First-principles data

Formula & Symmetry & Method & Result \\
\hline
Ni$_{16}$Y$_6$Ge$_7$ & Fm$\bar{3}$m & DFT (r2SCAN) & density 7.86 g/cm³; energy above competing phases 48 meV/atom; cohesive energy 4.89 eV/atom; states at Fermi level 0.73 per eV per atom \\
Cs2LiAlAsP & P-1 & r2SCAN+rVV10 & density 3.47 g/cm³; energy above competing phases 95 meV/atom; cohesive energy 2.95 eV/atom \\
Re$_2$TlO$_8$ & P$\bar{1}$ & r2SCAN+rVV10 & density 6.39 g/cm³; energy above competing phases 28 meV/atom; cohesive energy 5.29 eV/atom \\
GaN$_2$H$_5$F$_2$ & Aem2 & r2SCAN+rVV10 & density 3.07 g/cm³; energy above competing phases 67 meV/atom; cohesive energy 3.71 eV/atom \\
IrAg$_2$Y$_{14}$O$_{14}$I$_{19}$ & P$\bar{1}$ & DFT (r2SCAN) & density 5.34 g/cm³; cohesive energy 5.20 eV/atom \\
W$_7$HgF$_{48}$ & Pm & r2SCAN+rVV10 & density 5.27 g/cm³; energy above competing phases 21 meV/atom; cohesive energy 4.42 eV/atom \\
Li2HgGaAlS5 & C2 & DFT (r2SCAN) & density 3.72 g/cm³; cohesive energy 3.57 eV/atom \\
NbNF & Imma & DFT (r2SCAN) & density 5.03 g/cm³; energy above competing phases 314 meV/atom; cohesive energy 5.81 eV/atom; states at Fermi level 0.16 per eV per atom \\